DFT results

formula	symmetry	system	functional	ΔV/V [%]
Ta4ZrC5	R-3m, No. 166	under an applied pressure of 15 GPa	PBE	-4.415
Ga4Al3PAs6	R3m	at 6 GPa	PBEsol	-6.832
BiAsO4	I-4, No. 82	under an applied pressure of 0.5 GPa	PBEsol	-5.702
GaAlB2N4	P3m1	at 8 GPa	PBE+D3(BJ)	-10.66
AgCu2Sn	R3m	at 8 GPa	r2SCAN	-6.030
Pd2EuGe2	P4/nmm, No. 129	under an applied pressure of 12 GPa	PBE	-9.540
VPbO2S	P4/mmm, No. 123	under an applied pressure of 9 GPa	PBE	-6.860
Si2CGe	P-6m2, No. 187	under an applied pressure of 3 GPa	rVV10	-12.35
Ti2YCsO6	P4/mmm, No. 123	under an applied pressure of 5 GPa	PBE	-2.785
BiInS2	P3m1, No. 156	under an applied pressure of 1.5 GPa	rev-vdW-DF2	-6.692
alpha-GaN	-	under an applied pressure of 8 GPa	PBEsol	-3.827
Na2NbNO6	R32	at 5 GPa	PBEsol	-14.15
HfNb4C2N3	R3m	at 8 GPa	PBEsol	-2.429
GeBiGaSe4	I-4m2, No. 119	under an applied pressure of 2 GPa	PBE	-3.737
ReMoS6	P4/m, No. 83	under an applied pressure of 8 GPa	PBEsol	-5.455
GeSc2Se2Te2	R-3m, No. 166	under an applied pressure of 4 GPa	PBE+D3(BJ)	-10.80
VHfCu2O4	P4/mmm, No. 123	under an applied pressure of 16 GPa	PBEsol	-6.222
B82 InNi2	-	under an applied pressure of 6 GPa	PBE	-4.003
Ni2KPBr	I4mm, No. 107	under an applied pressure of 2 GPa	PBE	-4.378
PdO2	P42/mnm	at 2 GPa	PBE	-1.067
Sb2PI	P3m1, No. 156	under an applied pressure of 1.5 GPa	r²SCAN+D3(BJ)	-3.741
MoTi	R-3m, No. 166	under an applied pressure of 3 GPa	r2SCAN	-1.691
nitratine (NaNO3)	R-3c	at 6 GPa	PBE	-14.66
ZnPbTe2	I4/mcm, No. 140	under an applied pressure of 1 GPa	PBEsol	-1.978